When the H–Al complex (H_i–Al_Si) in α-quartz silica (P3221) (charge -1, spin 1/2, about C1 symmetry, nucleus: Al with 4 O at 1.72 to 1.73 Å, part of the defect, 2.44 Å from the atom with the most spin) is calculated with DD-PBE0 on HSE06 geometries (remark: this charge is never the stable one), the ²⁷Al quadrupolar coupling constant is 2.32 MHz and the site spin magnetisation (Voronoi-cell integration) is -0.001 electrons.
We ran a collision-limit estimate on PBE0-D3(BJ) on the gas-phase reaction TaF4(OEt) → TaF3(OEt) + F (remark: not checked against measurements) and found that its log10 k_∞ (s⁻¹), upper bound, 200 °C is -45.7, its log10 k_∞ (s⁻¹), upper bound, 300 °C is -34.7 and its log10 k_∞ (s⁻¹), upper bound, 400 °C is -27.0.
We ran r2SCAN on an O atom (bonded to 1 In and 3 Zn; 2.99 Å from the defect) at an O vacancy (charge 0; the missing O was bonded to 1 In, 1 Ga and 1 Zn; nearest metals Ga at 1.4 Å, Zn at 1.6 Å, In at 2.4 Å, Ga at 3.1 Å and In at 3.4 Å) in amorphous InGaZnO_x (In/Ga/Zn molar ratio 1/3/2) (remark: such values missed their lab check; a learned potential made the glass) and found that its ¹⁷O quadrupole coupling C_Q (eQV_zz/h) is -1.92 MHz and its electric field gradient asymmetry parameter is 0.82.
We ran HSE06 on a single oxygen vacancy flanked by 2 N that substitute for 2 O, near the interface of amorphous HfO2 on amorphous In2O3 (at a depth of 0.0 Å in amorphous HfO2 from interface 1) (remark: one site in one model; shallow levels aren't counted; the defect moves or rebonds away from this site; includes a wider rearrangement of the stack) and found that its stable charge state q at E_F = E_V (amorphous In2O3) is 4 e and its equilibrium charge state at E_F = E_C in a-In2O3 is 3 e.
When the aqueous conversion of [Cu(C4H13N3)(H2O)2]²⁺ (square pyramidal, doublet, ligand bound by 3 amine N) to [Cu(C4H13N3)(H2O)]²⁺ (square planar, doublet, ligand bound by 3 amine N) (balanced by liquid water; ligand, in any protonation state: diethylenetriamine) is calculated with LC-ωPBE-D3(BJ)/SMD//B3LYP-D4 with no outer waters (remark: not checked against measurements), the standard-state Gibbs free energy change (25 °C) is 6.8 kJ/mol.
When an O atom (neighbours Ga at 1.84 Å (which has 4 O), Ga at 1.86 Å (4 O), Ga at 2.03 Å (5 O); 2.8 Å from the defect) at interstitial H (charge -1; as H on metal; nearest metals Ga at 1.6 Å, Zn at 1.8 Å, Ga at 2.9 Å, Ga at 3.2 Å and Zn at 3.2 Å) in amorphous Ga-Zn-O with Ga:Zn = 2:1 is calculated with r2SCAN (remark: not checked against measurements; a learned potential made the glass; usually not the lowest form at this charge; includes a lasting rearrangement of the glass; without the cell's charged background, about 0.2 eV higher per unit of positive charge; with the core hole its sign may differ), the initial-state contribution to the O 1s binding energy shift from the average over O atoms in the defect-free film is 0.18 eV and the defect-induced initial-state shift in the O 1s binding energy of the same atom is -0.46 eV.
We ran r2SCAN on an In atom (neighbours O at 2.07, 2.11, 2.20, 2.21, 2.26 and 2.32 Å; nearest metal Ga at 2.94 Å; 3.72 Å from the defect) at an O vacancy (charge +1; the missing O was bonded to 2 Ga and 1 Zn; nearest metals Ga at 1.5 Å, Ga at 1.6 Å, Zn at 3.0 Å, Zn at 3.1 Å and Zn at 3.5 Å) in amorphous InGaZnO_x (In/Ga/Zn molar ratio 1/3/6) (remark: not checked against measurements; a learned potential made the glass; this method's Ga and In couplings were 30 to 70% too small in two measured radicals; the isotropic part lacks core polarization; this form is never the stable one in HSE06) and found that its ¹¹⁵In hyperfine tensor average (A_xx + A_yy + A_zz)/3 is 62.4 MHz, its ¹¹⁵In hyperfine coupling tensor principal component (smallest in magnitude) is 60.6 MHz, its ¹¹⁵In hyperfine coupling tensor principal component (intermediate in magnitude) is 61.0 MHz and its largest-magnitude principal value of the ¹¹⁵In hyperfine tensor is 65.4 MHz.
When the C–Ti complex (C_i–Ti_Si) in 4H-silicon carbide (4H polytype, charge state -2, point group Cs) is calculated with PBEsol at r2SCAN's lattice, the bond length r(C–C) in the defect center is 1.455 Å.
We ran rev-vdW-DF2 on atomic chlorine overlayer on the tungsten (110) surface (surface cell area 1.14 nm²) and found that its work function at a coverage of 12.3 per nm² is 5.40 eV, its mean atoms-in-molecules (Bader) net charge per adsorbate at 12.3 per square nanometre is -0.49 e, its work function at a coverage of 14.1 per nm² is 5.83 eV and its mean atoms-in-molecules (Bader) net charge per adsorbate at 14.1 per square nanometre is -0.47 e.
We ran r2SCAN on an O atom (bonded to 3 Ga; 3.27 Å from the defect) at interstitial H (charge -1; as a hydroxyl; nearest metals Ga at 2.3 Å, Ga at 2.5 Å, Ga at 2.6 Å, Ga at 2.9 Å and Ga at 3.2 Å) in amorphous Ga2O3 (remark: not checked against measurements; a learned potential made the glass; metals trap two of the electrons, and in HSE06 such forms are almost never as stable as charge +1; includes a lasting rearrangement of the glass; without the cell's charged background, about 0.2 eV higher per unit of positive charge; with the core hole its sign may differ) and found that its initial-state contribution to the O 1s binding energy shift from the average over O atoms in the defect-free film is -0.58 eV and its defect-induced initial-state shift in the O 1s binding energy of the same atom is -0.61 eV.
When the transfer of one hydrogen atom from adsorbed (CH3)3CNH2 to the Mo/N-terminated β-Mo2N(001) surface to leave adsorbed CH3C(CH2)(CH3)NH2 is calculated with harmonic transition-state theory on optB88-vdW//rev-vdW-DF2 (remark: the same calculation in rev-vdW-DF2 missed its lab check on barriers), the log10(k_1/s⁻¹), forward step, T = 200 °C is 5.8, the log10(k_1/s⁻¹), forward step, T = 300 °C is 6.9, the log10(k_1/s⁻¹), forward step, T = 400 °C is 7.7, the lg(k_rev/s⁻¹) at 300 °C, site-normalised, unit coverages is 5.2 and the log10 of the reactive uptake coefficient per gas-surface collision at T = 300 °C is 0.0.
When H at a substitutional site (H_Si) in silicon-I (using elemental reference phases for the atomic chemical potentials) is calculated with HSE06 (remark: not checked against measurements), the formation energy (E_F = E_g/2) is 3.59 eV, the defect charge state q (E_F at midgap) is 0.00 e, the E_f(q = 0, E_F = E_VBM) is 3.59 eV, the E_f(q = -1, E_F = E_VBM) is 4.40 eV and the E_f(q = -2, E_F = E_VBM) is 5.50 eV.
When the ligand transfer F* + HBr → Br* + HF, which hands Br to a top Zn atom (originally bonded to 4 F and 1 O) on (10-10) surface of fluorinated wurtzite-type ZnO, 11.9 F atoms/nm² (1.34 nm² surface cell) is calculated with ωB97M-V//r2SCAN+rVV10 (remark: r2SCAN+rVV10 missed its lab check on barriers; a higher saddle may lie on the way; the saddle covers only a later part of the step; the saddle covers only part of the step; the surface is metastable, as it has a lower form), the E_a,rev (from the adsorbed products) is 0.65 eV.
We ran HSE06 on a vacant Hf site (Va_Hf) in hafnon (hafnium silicate) (N↑ − N↓ equivalent to 1 μB at q = -1 and 0 μB at q = -2) (remark: one charge is never the lowest (negative U); such values missed their lab check) and found that its Franck–Condon shift d_FC in charge state -1, from the geometry of charge state -2 is 1.08 eV, its Huang–Rhys factor for lattice relaxation after the charge-state change -2 → -1, evaluated in charge state -1 is 26, its effective phonon energy ħΩ in charge state -1, along the -1/-2 configuration coordinate is 34 meV, its Franck–Condon shift d_FC in charge state -2, from the geometry of charge state -1 is 1.52 eV, its Huang–Rhys factor for lattice relaxation after the charge-state change -1 → -2, evaluated in charge state -2 is 32 and its effective phonon energy ħΩ in charge state -2, along the -1/-2 configuration coordinate is 42 meV.
We ran r2SCAN ΔSCF on r2SCAN+rVV10 geometries on a C atom (in C5HF6O2; bonded to H and 2 C) of reacted hexafluoroacetylacetone (enol) (split into C5HF6O2 (on Al) and H (on O)) on clean α-Al2O3(0001) slab (θ = 0.73 nm⁻²) (remark: its lab check passed, but had no case like this; other products may be lower; less sure, as electrons probably drifted into a level that the hole pulls down) and found that its C 1s binding energy (referenced to the vacuum level of the adsorbate-free surface, calibrated to one measured line) is 290.88 eV.
We ran scalar-relativistic PBE0 on a free pair of neutral zirconium and osmium atoms (lowest potential curve found, separated-atom asymptote set to zero) (remark: not checked against measurements) and found that its interaction energy ΔE_int at 0.8 Å is 625.1 eV, its interaction energy ΔE_int at 0.9 Å is 371.2 eV and its interaction energy ΔE_int at 1 Å is 221.2 eV.